Simulation summary

Crystal; Space group; System; Method; Remark; Result; experimental value
SrCaPt2Ga; Imm2, No. 44; -; HSEsol; -; calculated E_gap 0.00 eV; -
YSc2C2; P-3m1, No. 164; -; HISS; -; calculated E_gap 0.00 eV; -
YNbO4; F-43m, No. 216; -; HSE06; -; bulk modulus B 69 GPa; -
PtGe3Se4Te4; Cm, No. 8; -; rVV10; doubtful: the cell and its end members may not have kept one structure; formation energy referenced to the P21/m phases of PtSeTe and GeSeTe 42.31 meV per atom; -
ordered Ga0.5Al0.5P; P-4m2, No. 115; (110) plane strained biaxially by -2.4%; PBEsol; -; "frequency of the lowest Γ-point optical mode (negative values denote imaginary frequencies) 88.51 cm⁻¹; average lattice thermal conductivity at 300 K 39.07 W/(m K); κL perpendicular to c at 300 K 44.12 W/(m K); c-axis component of the lattice thermal conductivity tensor at 300 K 28.98 W/(m K); isotropic average of the lattice thermal conductivity tensor at 300 K in the absence of isotopic disorder 40.09 W/(m K)"; -
Tl3VSe4; I-43m, No. 217; (111) plane strained biaxially by +1.5%; HISS; -; calculated E_gap 2.60 eV; -
Ag2SiS3; Cc, No. 9; -1% [010] uniaxial strain; PBEsol; -; calculated smallest valence-to-conduction band gap at the same k-point 1.238 eV; -
Cu2Ga2STe3; C2, No. 5; (001) in-plane biaxial strain of +2%, no out-of-plane cell relaxation; PBEsol; -; frequency of the lowest Γ-point optical mode (negative values denote imaginary frequencies) 62.82 cm⁻¹; -
Co2AgGa2; P-3m1, No. 164; -; HSE06; doubtful; bulk modulus B 89 GPa; -
CdHe2HfF6; Fm-3m, No. 225; constrained to the CdHe2TiF6 lattice; r2SCAN; -; total (electronic + ionic) dielectric constant 7.9; -
TiAuCuZn; F-43m, No. 216; -; HSEsol; -; calculated E_gap 0.00 eV; -
Zr2TaNb5O12; P1, No. 1; -; SevenNet-0 (machine-learned potential); -; cell volume per atom 14.4 Å³/atom; -
Hf3Zr3C; P1; -; PBEsol; -; ΔHf -0.24 eV/atom; -
In3AlP3Sb; R3m; on the lattice of In3AlAs3Sb; MACE-MPA-0 (machine-learned potential); without LO-TO splitting; ω_max(Γ) 310 cm⁻¹; -
IrAgCu2; P4/mmm, No. 123; -; LDA; without LO-TO splitting; ω_max(Γ) 257 cm⁻¹; -
NaLiSrSe2; P3m1; -; PET-MAD-S 1.6 (machine-learned potential); -; formation energy referenced to the P-3m1 phases of Li2SrSe2 and Na2SrSe2 27.64 meV per atom; -
wurtzite CdO; -; -1% [1-100] uniaxial strain; AM05; -; calculated E_gap 0.00 eV; unstrained CdO (phase not stated): band gap = 0.84 eV (100 K, indirect, thermoreflectance)
La2Zr3Zn2; R3m, No. 160; -; HISS; -; DOS near EF (about ±0.2 eV) 0.581 states/eV per atom; -
Ga2B3P5; Imm2, No. 44; -; PBEsol; -; frequency of the lowest Γ-point optical mode (negative values denote imaginary frequencies) 82.90 cm⁻¹; -
CdHg2In3Sb3S3; Cm, No. 8; -; r2SCAN; -; frequency of the lowest Γ-point optical mode (negative values denote imaginary frequencies) 13.36 cm⁻¹; -
InSbO3; R3m, No. 160; at 1.5 GPa; MS-B86bl; -; cell volume per atom 16.1 Å³/atom; -
Ga2PBi; I-42d, No. 122; -; PBEsol; without LO-TO splitting; ω_max(Γ) 343 cm⁻¹; -
CsLiCu2Br4; I222; -; MACE-MPA-0+D3(BJ) (machine-learned potential); -; frequency of the lowest Γ-point optical mode (negative values denote imaginary frequencies) 17.51 cm⁻¹; -
KPt2Se3; R-3m, No. 166; constrained to the RbPt2Se3 lattice; PBEsol; doubtful; total (electronic + ionic) dielectric constant 13.6; -
HfThF8; I-4m2, No. 119; -; PBEsol; -; cell volume per atom 14.0 Å³/atom; -
Nb2VMo; Fm-3m; -; TPSS; -; "DOS near EF (about ±0.2 eV) 1.268 states/eV per atom; average electron speed at the Fermi level 4.902 10⁵ m/s"; -
HfGe2; Fddd, No. 70; -; r2SCAN; -; "theoretical density 10.19 g/cm3; average distance from each atom to its closest neighbor 2.707 Å; unit-cell parameter a 5.231 Å; unit cell dimension b 8.914 Å; cell length c 9.057 Å; mean distance between the hafnium site and the 10 closest atoms 2.890 Å"; -
Ra3SrO4; Cmmm, No. 65; -; r2SCAN; -; "frequency of the lowest Γ-point optical mode (negative values denote imaginary frequencies) -63.90 cm⁻¹; ⟨ε∞⟩ 3.884; n_avg (long-wavelength limit, mean over directions) 1.971"; -
ordered Mg0.75Hg0.25Te; P-43m, No. 215; at 2 GPa; HSE06; without LO-TO splitting; ω_max(Γ) 282 cm⁻¹; -
Cs4BeAs2; R-3m, No. 166; -; SevenNet-l3i5 (machine-learned potential); -; ΔHf -0.43 eV/atom; -
Pd2B; Pnnm, No. 58; +2% [001] uniaxial strain; PBEsol; -; "DOS near EF (about ±0.2 eV) 0.275 states/eV per atom; energy relative to the unstrained structure 2.382 meV per atom; uniaxial tensile stress (negative in compression) 3.125 GPa"; -
BaCd2AuZn; I4mm, No. 107; constrained to the BaMg2AuZn lattice; PBEsol; -; "DOS near EF (about ±0.2 eV) 0.599 states/eV per atom; Drude plasma energy ħω_p averaged over directions 5.213 eV; ωp (basal plane) 5.289 eV; ħω_p,c 5.057 eV; orientation-averaged ρλ product 12.28 10⁻¹⁶ Ω m²; in-plane ρλ product 11.48 10⁻¹⁶ Ω m²"; -